B at an Mo site in a-Mo2C, site-averaged by RPBE on r2SCAN geometries (remark: not checked against measurements; a learned potential made the glass; sites were chosen for an easy hop of the host's atom) → barrier to jump into a neighbouring Mo vacancy 1.14 eV